Computed values

Within r2SCAN+rVV10, the reaction C-C + HBr → C-Br + H-C of one molecule with one C-C bond in amorphous hydrogenated carbon (a-C:H) containing 36 at.% hydrogen (C$_{96}$H$_{54}$ model) (at one 1.58 Å bond picked for a low transition state, with the attacked C bonded to 1 H and 2 C, and the leaving C to 4 C at angles of 91°, 113° and 133° to the bond, with the molecule beside it, before it reacts) (remark: the glass is a bond-switching model) is found to have a distance between the attacked and leaving C atoms of 1.58 angstrom, a separation between the C under attack and the incoming molecule's Br of 3.88 angstrom, a Br–H distance (Br from the molecule, H the transferred atom) of 1.44 angstrom and a separation between the departing carbon and the hydrogen being transferred of 4.92 angstrom.